Calculated properties

## monoclinic FOV (P2₁), at T = 600 K
r²SCAN+U results
50% thermal conductivity accumulation frequency: 102 cm^-1
90% thermal conductivity accumulation frequency: 220 cm^-1

## Hg2Cd2ZnTe5 (I-4m2), electrons
HSE06+SOC results
maximum power factor per unit relaxation time (PF/τ) at 300 K: 0.91 ×10¹⁰ W/(m K² s)
maximum power factor per unit relaxation time (PF/τ) at 600 K: 2.5 ×10¹⁰ W/(m K² s)
maximum power factor per unit relaxation time (PF/τ) at 900 K: 4.5 ×10¹⁰ W/(m K² s)

## chalcopyrite GaSb₀.₅As₀.₅
r²SCAN+rVV10 results
% change in a per 1% change in cell volume: 0.34
Δc/c0 in percent at a ΔV/V0 of 1%: 0.33

## orthorhombic H₄Li₃Rh (Cmcm), CB electrons
HSE06+SOC results
maximum power factor per unit relaxation time (PF/τ) at 300 K: 12 ×10¹⁰ W/(m K² s)
maximum power factor per unit relaxation time (PF/τ) at 600 K: 41 ×10¹⁰ W/(m K² s)
maximum power factor per unit relaxation time (PF/τ) at 900 K: 75 ×10¹⁰ W/(m K² s)

## pyrochlore Eu₂O₇Sn₂, at T = 600 K
r²SCAN results
50% thermal conductivity accumulation frequency: 51 cm^-1
90% thermal conductivity accumulation frequency: 164 cm^-1

## monoclinic BGa₇N₈ (Cm)
r²SCAN results
largest component of the Pockels tensor: 0.74 pm/V
largest EO figure of merit n³r: 9.61 pm/V
maximum n³r/ε with ε along the applied field: 0.90 pm/V

## rhombohedral Hf₂PSe₂ (R-3m)
r²SCAN results
TCR at 300 K: 0.35 % per K
specific electrical resistance at 77 K: 9.8 μΩ-cm
electrical resistivity ρ at 300 K of a 8 nm wire oriented along the most favourable of the three axes: 49 μΩ-cm
current-weighted carrier mean free path ℓ (300 K): 4.8 nm
Drude relaxation time at 300 K: 6.6 fs
κe (Wiedemann–Franz, 300 K): 14 W/(m·K)

## orthorhombic F₂MoO₂ (Cmcm), at T = 300 K
r²SCAN+rVV10 results
a-axis lattice thermal conductivity of a single 100 nm grain: 5.4 W/(m·K)
lattice thermal conductivity along the b axis within a single 100 nm grain: 5.4 W/(m·K)
κL ∥ c (within one 100 nm grain): 1.4 W/(m·K)